(001) MgIrGe surface (P4/nmm), 12.3 Å film; DFT (LDA); E$_{vac}$ − E$_{F}$: 3.6 eV
ordered ScSbSe$_{1.5}$Te$_{1.5}$ (Cm), 2D sheet, 3 layers; rev-vdW-DF2 (remark: doubtful); E$_{vac}$ − E$_{F}$: 4.3 eV
(110) Ti$_{5}$Rh$_{4}$Pt surface (P4/mmm), 6.1 Å film; r²SCAN+SOC; E$_{vac}$ − E$_{F}$: 4.4 eV
Sn2HgBi2 (P4/mbm), (100) surface, 8.6 Å film; HSEsol+SOC; E$_{vac}$ − E$_{F}$: 4.2 eV
(010) V$_{2}$IrTe$_{6}$ surface (C2/m), 4.0 Å film; DFT-r2SCAN; E$_{vac}$ − E$_{F}$: 5.1 eV
NiAu4 (I4/m), (110) surface, 4.5 Å film; mBEEF; E$_{vac}$ − E$_{F}$: 5.4 eV
(110) W$_{8}$Mo surface (I4/mmm), 13.4 Å film; DFT-r2SCAN; E$_{vac}$ − E$_{F}$: 4.9 eV
(110) Ag$_{2}$In$_{3}$ surface (C2/m), 9.0 Å film; TM; E$_{vac}$ − E$_{F}$: 4.0 eV
TaMoS$_{3}$Te (P2/m), 2D sheet, 3 layers; r²SCAN+rVV10 (remark: doubtful); E$_{vac}$ − E$_{F}$: 5.0 eV
(10-10) Sc$_{3}$PtGa$_{5}$ surface (P-62m), 11.4 Å film; DFT-HSE06; E$_{vac}$ − E$_{F}$: 3.8 eV
PdZrAs2 (P4/nmm), (100) surface, 3.9 Å film; DFT-r2SCAN; E$_{vac}$ − E$_{F}$: 4.4 eV
Zr2Te (C2/m), (100) surface, 22.8 Å film; vdW-DF3-opt1; E$_{vac}$ − E$_{F}$: 4.2 eV